Computed values

- TaHoC2 in #166: PBEsol density 12.10 g/cc, signed distance to the hull of all other phases (positive above) -50 meV/atom, D(E_F) 0.17 per eV per atom